According to HSE, a (100)-oriented surface of CaCu₂Al₂ (P4/nmm, No. 129) (film 6.2 angstroms in thickness) (remark: doubtful) has a density of states within about 0.2 eV of the Fermi level of 0.266 states/eV per atom.
At the GGA-PBEsol level, a (010)-oriented surface of Ru₃Pt₂Ni (Cm, No. 8) (film 8.1 angstroms in thickness) shows a density of states within about 0.2 eV of the Fermi level of 1.481 states/eV per atom, a spin polarisation near the Fermi level of -3.20 % and a largest spin moment on one atom of 0.866 μB.
At the LDA level, a (001)-oriented surface of Ga₂Al (P4/mmm, No. 123) (film 12.2 angstroms in thickness) (remark: doubtful) shows a density of states within about 0.2 eV of the Fermi level of 0.332 states/eV per atom.
According to rev-vdW-DF2, a (100)-oriented surface of TiPd₂Sn (I4/mmm, No. 139) (film 4.3 angstroms in thickness) has a density of states within about 0.2 eV of the Fermi level of 0.835 states/eV per atom.
According to HSE, a (110)-oriented surface of AuAg₄ (I4/m, No. 87) (film 4.5 angstroms in thickness) has a density of states within about 0.2 eV of the Fermi level of 0.179 states/eV per atom.
At the GGA-PBEsol level, a (101̄1)-oriented surface of Ca₅Pb₃ (P6₃/mcm, No. 193) (film 10.4 angstroms in thickness) shows a density of states within about 0.2 eV of the Fermi level of 0.438 states/eV per atom.
According to r²SCAN, the (10-10) surface of FePt5 (P-62m) (16.5 Å film) has a density of states within about 0.2 eV of the Fermi level of 0.870 states/eV per atom, a spin polarisation near the Fermi level of -26.28 % and a largest spin moment on one atom of 3.583 μB.
According to v2-sregTM, Zr2PtSi2 (P4/mbm) has a density of states within about 0.2 eV of the Fermi level of 0.468 states/eV per atom.